Na5Cd2As3 in I4/mmm, neutral Cd vacancy, 30-atom cell, from the pure elements | DFT (PBEsol) | formation energy 1.57 eV
stannite copper cadmium germanium selenide in I-42m, #121, neutral Cu_Ge, supercell size: 32 atoms, reference: pure elements | r2SCAN meta-GGA | formation energy 1.03 eV
LuScSi₂O₇ in C2, #5, neutral Va_Si, supercell size: 33 atoms, reference: pure elements | DFT (PBE) | formation energy 14.96 eV
Mg₃Al₂O₆ (magnesium aluminum oxide) in R3m, #160, neutral Va_Mg (site 2 of 3), supercell size: 44 atoms, reference: pure elements | r2SCAN meta-GGA | formation energy 8.84 eV
ordered Sn₀.₁₂₅Si₀.₃₇₅Ge₀.₅ in P-43m, #215, neutral Va_Si, supercell size: 32 atoms, reference: pure elements | DFT-LDA | formation energy 2.07 eV
ordered Sn₀.₁₂₅Ge₀.₈₇₅ in Amm2, #38, neutral Va_Ge (site 2 of 5), supercell of 32 atoms, under tin-rich conditions | SevenNet-l3i5 (machine-learned potential) | formation energy 1.25 eV
Ga₅AlN₆ (gallium aluminum nitride) in Cm, #8, neutral Va_Ga (site 1 of 5), supercell size: 24 atoms, reference: pure elements | DFT (PBE) | formation energy 6.92 eV
TiTaAl₆ intermetallic in Cmmm, #65, neutral Va_Al (site 3 of 3), supercell size: 32 atoms, reference: pure elements | DFT-LDA | formation energy 2.42 eV
Ru4GeSi3 in R3, neutral Ru vacancy (next to 2 Ge, 6 Ru and 5 Si), 32-atom cell, from the pure elements | revTPSS (remark: doubtful: it includes the strain energy of another functional's geometry) | formation energy 1.77 eV
Ga₃PAs₂ in P3m1, #156, neutral Va_As (site 2 of 2), supercell size: 24 atoms, reference: pure elements | WC (remark: doubtful: it includes the strain energy of another functional's geometry) | formation energy 3.08 eV
Ag₆InSn intermetallic in Pmm2, #25, neutral In_Ag (site 1 of 4), supercell size: 32 atoms, reference: pure elements | DFT (PBE) (remark: doubtful) | formation energy -0.16 eV
SnGe₃Se₂Te₂ in P1, #1, neutral Va_Ge (site 3 of 3), supercell size: 32 atoms, reference: pure elements | SevenNet-0 (machine-learned potential) (remark: doubtful) | formation energy 0.20 eV
YSc₂Al₃N₆ (yttrium scandium aluminum nitride) in C2/m, #12, neutral Y_Sc, supercell size: 36 atoms, reference: pure elements | SevenNet-0 (machine-learned potential) | formation energy 1.08 eV
Ti4C3N in R-3m, neutral Ti vacancy (next to 6 C), 32-atom cell, from the pure elements | DFT (PBE) | formation energy 8.36 eV
ordered Ga₀.₂Al₀.₈P in Imm2, #44, neutral Va_P (next to 3 Al and 1 Ga), supercell size: 30 atoms, reference: pure elements | r2SCAN meta-GGA | formation energy 4.48 eV
delafossite copper indium oxide, neutral Inᵢ, supercell size: 28 atoms, reference: pure elements | PBE+D3 (remark: doubtful: it includes the strain energy of another functional's geometry) | formation energy 2.07 eV